We ran r²SCAN+rVV10 on the band of the rock of CH3 bonded to C (the 3rd highest in wavenumber of 4 such; 2 modes per cell) at the reacting site after the step ZnEt2 → ZnEt* + Et* on pristine Ru(0001) slab (cell area 1.0 nm²) (remark: the product may have lower forms) and found that its contribution of the assigned motion to the band is 67 %.

We ran r²SCAN with HSE06 band edges on S incorporated on the O sublattice in alpha-gallia (remark: a further charge may be stable) and found that its most positive thermodynamically stable charge state is 6 e and its lowest stable charge state is 0.00 e.

We ran PBEsol on r²SCAN+rVV10 geometries on a polar o-phase (Pca21) Hf0.5Zr0.5O2 (111) layer between two grounded Rh (111) contacts (6 cation planes thick, ordered alloy, fcc Rh strained to fit the film, abrupt single-domain model, polarization counted from cubic fluorite, with 1/2 F added for each outermost cation at its top interface, polarized toward the top interface) (remark: the same calculation in HSE06 missed its lab check; rough, as the potential in the film isn't linear; the film became distorted at an interface) and found that its electron injection barrier at the electrode from which the polarization points away is 1.95 eV, its n-type Schottky barrier with polarisation pointing towards the interface is 2.19 eV, its depth of the valence-band maximum below the electrode Fermi level (P away from the interface) is 2.15 eV and its EF − EV at the interface that the polarisation points towards is 1.91 eV.

We ran G₀W₀@r²SCAN + r²SCAN relaxation energies on the Ni interstitial in magnesium aluminum oxide spinel (remark: a lower state may be missing; less sure for a partly filled d or f shell; an unsure finite-size correction; the carriers may be the host's own; a charge may not be stable; the host's gap may be too narrow; a doubtful quasiparticle; not converged with the cell's size; not checked against measurements) and found that its (+4/+3) defect level above the top of the valence band is 1.02 eV.

We ran optB86b-vdW on r²SCAN geometries on Nb diffusion via vacancies in ScAl (space group Pm-3m, no. 221) (substitutional on the Sc site, paired with V_Sc) (remark: not checked against measurements; the whole cell distorts, so it may depend on the cell's size; activation energies built on it missed their lab check) and found that its barrier to long-range 3D migration is 1.66 eV and its highest saddle-point energy for solute jumps, relative to the most stable solute–vacancy pair is 1.66 eV.

We ran LAK on r²SCAN geometries on a Ga atom (bonded to 5 O at 1.86 to 2.07 Å) in amorphous In-Ga-Zn oxide (In:Ga:Zn = 2:3:1) (defect-free, quenched sample 6) (remark: such values missed their lab check; a learned potential made the glass) and found that its NQCC C_Q for Ga-71 is 12.1 MHz.

We ran HSE06 at r²SCAN's lattice on the N self-interstitial paired with the N self-interstitial in wurtzite aluminum nitride (charge 0, C1 symmetry, local vibrational mode: the 3rd highest of 3) and found that its ν_harm is 1069 cm-1.

We ran RPBE on r²SCAN geometries on one impact of a neutral 50 eV Ar atom on pristine molybdenum (110) surface (at normal incidence, lateral offsets 1.56 Å and 1.68 Å from two Mo atoms at the top, surface at 0 K, at F_max on the projectile) (remark: not checked against measurements; one trajectory, not a mean) and found that its relative potential energy (reference: substrate at rest, projectile far from the surface) is 30.25 eV.

When S diffusion along the coincidence interface of Ir(111) with two sheets of graphene (commensurate 13:16 surface cells, θ = 13.9°, ε(graphene) = -0.5%, -0.5%) is calculated with rev-vdW-DF2 (remark: the same calculation in r2SCAN missed its lab check; an idealized interface), the E(substitutional S) − E(most stable S state there) is 1.11 eV and the excess energy of interstitial or interstitialcy S over the most favorable S state there is 0.00 eV.

We ran HSE06 on r²SCAN geometries on an O atom (bonded to 1 In, 1 Ga and 1 Zn; 3.23 Å from the defect) at interstitial H (charge -1; as H on metal; nearest metals Ga at 1.6 Å, Ga at 1.6 Å, Ga at 2.5 Å, Ga at 3.1 Å and Ga at 3.3 Å) in amorphous multicomponent oxide with In, Ga and Zn cations in a mole ratio of 1:4:1 (remark: such values missed their lab check; a learned potential made the glass; usually not the lowest form at this charge; includes a lasting rearrangement of the glass; the sign means little, as η is near 1) and found that its ¹⁷O quadrupole coupling C_Q (eQV_zz/h) is 4.22 MHz.

When the reaction MoF6* + SiH3* → MoF5* + SiH3F* on tetragonal MoSi2(110) with a mixed Mo/Si termination is calculated with optB88-vdW//rev-vdW-DF2 (remark: this method puts whole depositions too far uphill), the surface reaction energy ΔE, each adsorbate in its own cell is -1.96 eV.

We ran hybrid DFT (HSE06) on Os incorporated on the Zr sublattice in m-zirconium oxide (charge +1, spin 3/2, about C1 symmetry, nucleus: O with 1 Os at 1.90 Å and 2 Zr at 2.12 to 2.23 Å, 1.9 Å from the atom with the most spin) and found that its Fermi contact hyperfine coupling a_iso of ¹⁷O is -5.34 MHz, its anisotropic part b of the ¹⁷O hyperfine interaction (A∥ = a_iso + 2b) is 5.48 MHz, its eQV_zz/h at the ¹⁷O nucleus is -4.27 MHz, its electric field gradient asymmetry parameter is 0.29, its site spin magnetisation (Voronoi-cell integration) is 0.188 electrons and its s-orbital spin population in the atom's PAW sphere is 0.003 electrons.

When a ferroelectric o-phase (Pca21) Hf0.5Zr0.5O2 (001) layer between two grounded Ti-terminated TiC (111) contacts (cation-ordered monodomain film of 8 cation layers, rocksalt TiC electrodes strained to the film lattice, sharp interfaces, P relative to cubic fluorite) is calculated with r²SCAN+rVV10 (remark: the same calculation in HSE06 missed its lab check; the film became distorted at an interface), the electron injection barrier at the electrode from which the polarization points away is 0.82 eV and the n-type Schottky barrier with polarisation pointing towards the interface is 0.35 eV.

We ran HSE06 on r²SCAN geometries on an O atom (bonded to 1 In, 2 Ga and 1 Zn; 3.52 Å from the defect) at an O vacancy (charge 0; the missing O was bonded to 2 In and 1 Ga; nearest metals Ga at 1.5 Å, In at 1.7 Å, In at 2.2 Å, Ga at 3.3 Å and Ga at 3.5 Å) in amorphous multicomponent oxide with In, Ga and Zn cations in a mole ratio of 1:1:2 (remark: such values missed their lab check; a learned potential made the glass) and found that its ¹⁷O quadrupole coupling C_Q (eQV_zz/h) is 3.18 MHz.

We ran PW6B95-D3(BJ) on a saddle from the learned potential OrbMol-v2 on the exchange reaction Ta(CH3)3Cl2(g) + Zn(C2H5)2(g) → Ta(C2H5)(CH3)3Cl(g) + Zn(C2H5)Cl(g) (remark: not checked against measurements; DFT didn't confirm this saddle) and found that its electronic energy of the singlet transition state relative to the separated reactants is 10.2 kJ/mol.

We ran HSE06 on r²SCAN geometries on an O atom (bonded to 3 In and 1 Ga; to 2 In and 1 Ga without the defect; 2.97 Å from the defect) at an O vacancy with one H 2.3 Å away (charge -1; as H on metal; the missing O was bonded to 3 In and 1 Ga; the metals nearest to the vacant site are Ga at 1.8 Å, In at 2.1 Å, In at 2.3 Å, In at 2.7 Å and Zn at 3.0 Å) in amorphous multicomponent oxide with In, Ga and Zn cations in a mole ratio of 3:1:2 (remark: such values missed their lab check; a learned potential made the glass; the structure isn't a minimum in HSE06; it may ionize in a larger cell; metals trap two of the electrons, and in HSE06 such forms are almost never as stable as charge +1) and found that its ¹⁷O quadrupole coupling C_Q (eQV_zz/h) is 2.88 MHz.

We ran r²SCAN+rVV10 on the reaction HfH3* + F* + H2(g) → HfH4* + HF(g) at a top Hf atom (originally bonded to 6 F) on amorphous-state HfF4 (1.39 nm² surface cell) (remark: not checked against measurements; includes a rearrangement of the surface; one site of one small amorphous model) and found that its energy change on ligand uptake is 2.12 eV.

When zinc-blende-type GaN alloyed with Zn and Ge at cation fractions of 16.7% and 16.7%, respectively (fully relaxed, single Ga32Zn8Ge8N48 SQS) is calculated with DFT (r2SCAN) (remark: not checked against measurements), the relative energy (wurtzite phase = 0) is -11.2 meV per formula unit.

When the aqueous cleavage of the Si-O bond of Si(OH)2-O in the ring Si(OH)2O(SiH2O) (a cluster model of strained SiO2) by HF with HCl (1 M pre-complexed etchant, +3 explicit H2O, associative route) is calculated with ωB97M-V/SMD//B3LYP-D4 (remark: this method missed its lab check), the free energy of the pre-reaction complex with respect to the isolated reactants at 25 °C is 15.8 kJ/mol, the activation free energy from the separated reactants to the first transition state (Si–F bond formation) at 25 °C is 27.4 kJ/mol and the Gibbs energy ΔG of the post-reactive complex relative to the reactants at infinite separation (25 °C) is -107.9 kJ/mol.

When Mn_4/Si(100)-p(2×2), clean, asymmetric dimers (lowest in energy among the flat-lying isomers) is calculated with r²SCAN+rVV10 (remark: its magnetic state differs between methods; the flat form isn't level), the smallest Mn-Mn separation within the cluster is 2.67 Å, the shortest distance to a surface Si atom is 2.41 Å, the Q_Bader of the cluster is 2.15 e, the cluster-projected net spin moment, Hirshfeld scheme is 0.3 μB and the binding energy of the cluster to the surface, relative to the free cluster in the same frozen geometry (positive if bound) is 10.16 eV.

When V_O defect in the interface region of a-ZrO2 on a-SiO2 (a-ZrO2 side, 4.7 Å from interface 2, site with 2 Zr nearest neighbors) is calculated with DFT (r2SCAN) (remark: one site in one model; includes a wider rearrangement of the stack; not converged with the cell's size; an unsure charge correction; a lower structure may be missing; the same calculation in HSE06 missed its lab check), the effective U for charge state +1 is -0.34 eV.

When the ligand transfer F* + GeCl4 → Cl* + GeFCl3, which hands Cl to a top Hf atom (originally bonded to 5 F and 1 O) on a-HfO2 with an areal fluorine density of 6.7×10¹⁴ cm⁻² (1.19 nm² surface cell) is calculated with transition-state theory on rev-vdW-DF2//r²SCAN+rVV10 (remark: r2SCAN+rVV10 missed its lab check on barriers; one patch of a glass that a learned potential made; the barrier may be largely the molecule's release from another site; the products lie above the transition state; the surface is metastable, as it has a lower form), the log10 of the rate in s⁻¹ at which a free site reacts over the barrier with the gas at 1 Torr, 150 °C is -4.0, the log10 of the rate in s⁻¹ at which a free site reacts over the barrier with the gas at 1 Torr, 250 °C is -3.2, the log10 of the rate in s⁻¹ at which a free site reacts over the barrier with the gas at 1 Torr, 350 °C is -2.6, the common logarithm of the elementary-step rate constant in s⁻¹ at 150 °C, referenced to the adsorbed state is 1.6, the common logarithm of the elementary-step rate constant in s⁻¹ at 250 °C, referenced to the adsorbed state is 3.5 and the common logarithm of the elementary-step rate constant in s⁻¹ at 350 °C, referenced to the adsorbed state is 4.8.

We ran DFT (r2SCAN) on antipolar Pbca-ZrO2 with 3.12% of the host cations replaced by beryllium and 1.56% of the oxygen sites left vacant to compensate (+2% biaxial strain relative to the polar phase's (001) plane, lowest-energy orientation for this phase, one Zr31BeO63 SQS cell) (remark: not checked against measurements) and found that its ΔE relative to the polar Pca2_1 film is -10.8 meV per formula unit.

When a surface Ti atom (bonded to 8 Si, and to Cl of the adsorbate; level with the adsorbate-free surface's top heavy atom; one of 2 alike) beside reacted SiMe2Cl2 (split into C2H6ClSi (on Si and Ti) and Cl (on Ti)) on bare C54-TiSi2(001) (coverage 0.64 per nm²) is calculated with RPBE ΔSCF on r²SCAN+rVV10 geometries (remark: its lab check passed, but had no case like this; the thin slab distorts; the surface is metastable, as it has a lower form; other products may be lower), the Ti 2p3/2 chemical shift referenced to the substrate's own Ti 2p3/2 line is 0.57 eV.

We ran hybrid DFT (HSE06) on tetragonal (P42/nmc) ZrO2 with La on 12.5% of the cation sites and Mo on 6.25% of the cation sites (stress-free, one quasi-random Zr26La4Mo2O64 cell) (remark: not checked against measurements; the tetragonal cell is distorted, and is tetragonal only on average) and found that its smallest pseudocubic lattice constant is 5.160 Å, its intermediate pseudo-cubic cell parameter is 5.162 Å and its longest pseudocubic lattice parameter is 5.340 Å.

When the gas-phase insertion ScCl3 + SiHCl → Sc(SiHCl2)Cl2 is calculated with collision theory for hard spheres 5 Å across (remark: not checked against measurements; no saddle was found, and the real rate may be far lower; may be far slower at low pressure), the upper bound on log10(k∞/cm³ molecule⁻¹ s⁻¹) at 100 °C is -9.5, the upper bound on log10(k∞/cm³ molecule⁻¹ s⁻¹) at 200 °C is -9.4, the upper bound on log10(k∞/cm³ molecule⁻¹ s⁻¹) at 300 °C is -9.4 and the upper bound on log10(k∞/cm³ molecule⁻¹ s⁻¹) at 400 °C is -9.4.

When wurtzite ZnO alloyed with Cd at 8.33% of the cation sites ((0001) layer biaxially strained by +3%, one Zn44Cd4O48 quasirandom cell, no configurational averaging) is calculated with r²SCAN+rVV10 (remark: not checked against measurements), the c-axis longitudinal acoustic velocity with piezoelectric stiffening is 5.68 km/s.

We ran hybrid DFT (HSE06) on a near-interface Ga vacancy, Al2O3 on As-terminated (001) In0.5Ga0.5As (interface 1 (Al2O3 on the upper As-terminated (001) face of In0.5Ga0.5As), 5.4 Å into In0.5Ga0.5As, bonded to 4 As) (remark: one site in one model; this method missed its lab check) and found that its isotropic As-75 hyperfine coupling constant of the atom with the largest spin density, charge state -2 is 324.3 MHz.

We ran r²SCAN+rVV10//rev-vdW-DF2 on the reaction Ti(CH3)2Cp2(g) → TiC(s) + 7 C(s) + 4 CH4(g) (remark: this method missed its lab check, putting depositions too far uphill) and found that its reaction energy (electronic) is -5.50 eV, its Gibbs free energy of reaction at 200 °C and 1 bar partial pressure of each gas is -7.28 eV, its Gibbs free energy of reaction at 300 °C and 1 bar partial pressure of each gas is -7.62 eV and its Gibbs free energy of reaction at 400 °C and 1 bar partial pressure of each gas is -7.93 eV.

We ran PBEsol on HSE06 geometries on Zr incorporated on the La sublattice paired with a vacant O site in hexagonal lanthanum(III) oxide (charge +2, spin 1/2, on the O site with 4 La at a mean 2.39 Å, about C3v symmetry, nucleus: La with 7 O at 2.37 to 2.72 Å, 3.92 Å from the atom with the most spin, mean of 3 alike) (remark: hardly checked against measurements for such a metal; the orbital term is left out, and may be large; the isotropic part lacks core polarization) and found that its A_iso(¹³⁹La) is 27.4 MHz and its anisotropic HF constant b of ¹³⁹La (defined by A∥ = a + 2b) is 0.29 MHz.

When the gas-phase abstraction Ru(cod)(CO)3 + O → Ru(cyclo[CH2CH2CHCHCH2CHCHCH])(CO)3 + OH (cod: 1,5-cyclooctadiene) is calculated with ωB97X-D3(BJ), the ΔS_rxn at 298 K and 1 bar is 31.6 J/(mol K) and the ZPE contribution to the enthalpy of reaction is -14.3 kJ/mol.

We ran HSE06 ΔSCF on r²SCAN+rVV10 geometries on a C atom (in C6H17HfN2O; bonded to 3 H and N; C-N 1.47 Å) of the adsorbed product of the step O-Hf(NEtMe)3* + H2O → O-Hf(NEtMe)2(OH)* + HNEtMe (earlier: Hf(NEtMe)4 binds at O-H and loses NEtMe as HNEtMe) on amorphous InGaZnO4 with 6.9 OH per nm² (coverage 0.86 per nm²) (remark: not checked against measurements; one small patch, and a learned potential made the glass; the surface is metastable, as it has a lower form; the product may have lower forms) and found that its core-level shift of C 1s, referenced to C bonded to 3 H and N in isolated Hf(NEtMe)4, mean of 4 such atoms is -0.78 eV.